Computed values

ScCu$_{2}$Si$_{2}$ in I4/mmm, no. 139 | PBEsol | mean density of states in a window of roughly ±0.2 eV centred on E$_{F}$ 0.226 states/eV per atom | intraband plasma frequency ω$_{p}$ (isotropic average) 4.447 eV | ab-plane unscreened plasma frequency 4.602 eV | Drude plasma energy ħω_p along the c axis 4.120 eV | direction-averaged ρλ 17.96 10⁻¹⁶ Ω m² | in-plane ρ$_{0}$ × λ (⊥ c) 18.04 10⁻¹⁶ Ω m²
TaPt in P4/mmm | HSE12s | mean density of states in a window of roughly ±0.2 eV centred on E$_{F}$ 0.421 states/eV per atom | mean carrier speed at the Fermi energy 7.626 10⁵ m/s
Mn2FeSn in F-43m | HSE06 | mean density of states in a window of roughly ±0.2 eV centred on E$_{F}$ 0.468 states/eV per atom | DOS spin polarization near E$_{F}$ -65.53 % | largest on-site spin moment 4.288 μB
TiZr$_{2}$N in Immm, no. 71, on the lattice of HfZr2N | r²SCAN | mean density of states in a window of roughly ±0.2 eV centred on E$_{F}$ 0.577 states/eV per atom | mean carrier speed at the Fermi energy 3.314 10⁵ m/s
Y$_{3}$CoNi$_{2}$ in P4/mmm, no. 123 | r²SCAN | mean density of states in a window of roughly ±0.2 eV centred on E$_{F}$ 0.554 states/eV per atom | DOS spin polarization near E$_{F}$ 15.54 % | largest on-site spin moment 1.465 μB
TaO (tantalum(II) oxide) in R-3m, no. 166 | PBEsol | mean density of states in a window of roughly ±0.2 eV centred on E$_{F}$ 0.425 states/eV per atom | mean carrier speed at the Fermi energy 7.826 10⁵ m/s
Pt2Au3 in R-3m, +2% biaxial strain in the (0001) plane | r²SCAN | mean density of states in a window of roughly ±0.2 eV centred on E$_{F}$ 0.456 states/eV per atom | average in-plane stress (σ$_{xx}$ + σ$_{yy}$)/2 (tensile > 0) 4.212 GPa
MgZn$_{6}$In in P-6m2, no. 187 | r²SCAN | mean density of states in a window of roughly ±0.2 eV centred on E$_{F}$ 0.312 states/eV per atom